manganese iron cobalt arsenide (Mn$_2$FeCoAs$_8$) (C2/m) by MACE-MPA-0 (machine-learned potential) -> transverse speed of sound in a polycrystal 3.381 km/s, elastic Debye temperature 444.0 K
magnesium tin sulfide (Mg$_2$SnS$_3$) (P$\bar{3}$m1) by GGA-PBEsol -> hole mass (harmonic mean over directions) 0.434 m_e, shear modulus (Hill average) 39.90 GPa, Young's modulus (Hill average) 101.0 GPa, elastic constant C11 116.6 GPa, elastic constant C12 43.18 GPa
NaCl-type BaTe, +1.5% biaxial strain parallel to (001), zero out-of-plane strain by GLLB-SC -> calculated smallest direct gap 3.721 eV
strontium silver selenide (SrAg$_2$Se$_2$) (R$\bar{3}$m) by HSE -> calculated band gap 0.91 eV
InGa$_2$PSb$_2$ (Cm) by LAK (remark: doubtful: it includes the strain energy of another functional's geometry) -> formation energy -0.30 eV per atom
Zr2TiFe3 (R-3m) by GGA-PBEsol -> bulk modulus 159 GPa
ordered Cd$_{0.25}$Zn$_{0.75}$Te (Pmm2) by HSE -> formation energy -0.61 eV per atom
cesium lithium tin oxide (Cs$_2$Li$_2$SnO$_4$) (C2/m) by r²SCAN -> static dielectric constant 12.3
TaAgCu$_4$ intermetallic (F$\bar{4}$3m) by r2SCAN+rVV10 -> volume 13.0 Å³ per atom
ZrNi2Si2 (I4/mmm), -1.2% biaxial strain in the (001) plane by HSE -> calculated band gap 0.00 eV
Mo$_3$Mn$_3$Ir$_3$SiGe$_2$ (Imm2) by r²SCAN (remark: doubtful) -> density 12.03 g/cm³, mean distance to the nearest neighbour 2.597 Å, lattice constant a 4.275 Å, lattice constant b 12.83 Å, lattice constant c 6.054 Å, mean distance from Si to its 8 nearest neighbours 2.592 Å
TiNbSe4 (P-3m1) by r²SCAN -> density of states within about 0.2 eV of the Fermi level 0.462 states/eV per atom
InAl6Sb3As4 (C2/m) by MACE-MPA-0 (machine-learned potential) (remark: without LO-TO splitting) -> highest zone-center phonon frequency 235 cm⁻¹
NBrCl (P-1), +1.6% biaxial strain in the (100) plane by GW (G0W0 from HSE06) -> calculated smallest direct gap 5.083 eV
PbSnSSe (R3m), under 1 GPa by r²SCAN (remark: doubtful: the gap is so narrow that the bands may be crossed or inverted) -> calculated smallest direct gap 0.063 eV
BaIn$_2$Ga$_2$ intermetallic (I4/mmm), under 2 GPa by HSE (remark: without LO-TO splitting) -> highest zone-center phonon frequency 226 cm⁻¹